Si dangling bond (backed by three N) near the interface of SiO2 on Si3N4, within non-crystalline Si3N4, 2.0 Å from interface no. 1 by HSE06 (remark: one site in one model; this method missed its lab check) => +1/0 trap level above the valence band edge of amorphous Si3N4 1.11 eV, (+1/0) charge transition level below the CBM of amorphous Si3N4 3.34 eV, +1/0 trap level above the valence band edge of amorphous SiO2 3.53 eV, (+1/0) charge transition level below the CBM of amorphous SiO2 3.95 eV, 0/-1 trap level above the valence band edge of amorphous Si3N4 2.78 eV, (0/-1) charge transition level below the CBM of amorphous Si3N4 1.66 eV
interstitial H near the Si3N4/Si(001) interface, 0.3 Å into Si from interface 2, 1 N bond(s) at q = +1, 1 Si bond(s) at q = -1 by HSE06 (remark: one site in one model; a metastable level; the H stays a proton, with its electrons on the stack's own atoms; this method missed its lab check) => 0/-1 trap level above the valence band edge of amorphous Si3N4 1.76 eV, (0/-1) charge transition level below the CBM of amorphous Si3N4 2.69 eV
vacant N site near the boundary between non-crystalline Al2O3 and non-crystalline Si3N4, z = 0.2 Å into a-Si3N4 (z = 0 at interface 2), bonding neighbors: 2 Al, 2 Si by HSE06 (remark: one site in one model; a metastable level; the defect moves or rebonds away from this site; includes a wider rearrangement of the stack; not converged with the cell's size; this method missed its lab check) => +3/+2 trap level above the valence band edge of amorphous Si3N4 3.02 eV, (+3/+2) charge transition level below the CBM of amorphous Si3N4 1.43 eV, +3/+2 trap level above the valence band edge of amorphous Al2O3 5.16 eV, (+3/+2) charge transition level below the CBM of amorphous Al2O3 0.28 eV